Simulation summary

| formula | case | functional | remark | Eb (positive if bound) vs. interstitial H 6.3 Å into amorphous In3GaZn2O8, EF at the valence band maximum of amorphous In3GaZn2O8 [eV] | H dissociation energy to interstitial H 6.3 Å into a-In3GaZn2O8, EF at mid-gap of a-In3GaZn2O8 [eV] | H binding energy relative to interstitial H 6.3 Å into a-In3GaZn2O8, positive if bound, EF at the CBM of a-In3GaZn2O8 [eV] |
|---|---|---|---|---|---|---|
| C replacing O, plus added H, near the interface of an amorphous HfO2 layer on amorphous In3GaZn2O8 | at a depth of 2.5 Å in amorphous In3GaZn2O8 from interface 1 | hybrid DFT (HSE06) | one site in one model; includes a wider rearrangement of the stack; its depth differs with its charge; the passivant doesn't stay bonded at the defect; not checked against measurements | -1.19 | -1.19 | -0.94 |